DFT-PBE gives trigonal CdHgSSe (P3m1) a formation energy per atom of -0.4 eV/atom.
PBE+D3(BJ) gives rhombohedral scandium sesquitelluride (R-3m) a formation energy per atom of -1.2 eV/atom.
r2SCAN+rVV10 gives a 2D sheet of monoclinic PdTiMoS6 (Cm) (1-layer) a formation energy per atom of -0.8 eV/atom.
PBEsol+D3(BJ) predicts that a 2D sheet of BiSbSeS2 (remark: doubtful: it includes the strain energy of another functional's geometry) has a formation energy per atom of -0.3 eV/atom.
SevenNet-0 (machine-learned potential) predicts that tetragonal CoNi4Al5 (P4/mmm) has a formation energy per atom of -0.7 eV/atom.
DFT-PBEsol predicts that orthorhombic FeCoNi2 (Pmmm) has a formation energy per atom of 0.0 eV/atom.
DFT-PBEsol gives CaCu5-type lanthanum pentanickel a formation energy per atom of -0.3 eV/atom. As measured, LaNi5 (P6/mmm) has a formation enthalpy of -158.9 kJ/mol (CaCu5 type).
PBE+D3 predicts that rhombohedral In2AlGaS6 (R3) (remark: doubtful: it includes the strain energy of another functional's geometry) has a formation energy per atom of -0.8 eV/atom.